First-principles data

Tl2Ra3O6 (space group I4/mmm) / r2SCAN / volume-normalised absorption cross-section of a small spherical particle in water over 400–700 nm: 7.7 μm²/μm³ / volume-normalised absorption cross-section of a small spherical particle in water over 700–1350 nm: 3.7 μm²/μm³
Y2RhSb (space group Amm2) / r2SCAN / volume-normalised absorption cross-section of a small spherical particle in water over 400–700 nm: 15 μm²/μm³ / volume-normalised absorption cross-section of a small spherical particle in water over 700–1350 nm: 5.8 μm²/μm³
Sc2MgZr (space group R3m) / r2SCAN / volume-normalised absorption cross-section of a small spherical particle in water over 400–700 nm: 22 μm²/μm³ / volume-normalised absorption cross-section of a small spherical particle in water over 700–1350 nm: 4.3 μm²/μm³
La3Ir2Si4 (space group C2/m) / r2SCAN / volume-normalised absorption cross-section of a small spherical particle in water over 400–700 nm: 15 μm²/μm³ / volume-normalised absorption cross-section of a small spherical particle in water over 700–1350 nm: 6.3 μm²/μm³
WMoTeSeS2 (space group P3m1) / r2SCAN+rVV10 / volume-normalised absorption cross-section of a small spherical particle in water over 400–700 nm: 5.3 μm²/μm³ / volume-normalised absorption cross-section of a small spherical particle in water over 700–1350 nm: 0.99 μm²/μm³
LaRhZnSi2 (space group I-4m2) / r2SCAN / volume-normalised absorption cross-section of a small spherical particle in water over 400–700 nm: 16 μm²/μm³ / volume-normalised absorption cross-section of a small spherical particle in water over 700–1350 nm: 7.0 μm²/μm³
V3Cr8Al (space group P3m1) / r2SCAN / volume-normalised absorption cross-section of a small spherical particle in water over 400–700 nm: 7.4 μm²/μm³ / volume-normalised absorption cross-section of a small spherical particle in water over 700–1350 nm: 2.8 μm²/μm³
Pt4Si (space group I4/m) / r2SCAN / volume-normalised absorption cross-section of a small spherical particle in water over 400–700 nm: 20 μm²/μm³ / volume-normalised absorption cross-section of a small spherical particle in water over 700–1350 nm: 4.5 μm²/μm³